DFT results

Task: estimate the r2SCAN+rVV10 result for H2 adsorbed on Ru(0001), with a full layer of H in fcc hollows (1.01 nm² cell).
Answer: minimum interatomic distance between H of the adsorbed molecule and Ru of the substrate surface 3.38 Å and q_Bader of the adsorbed molecule -0.01 e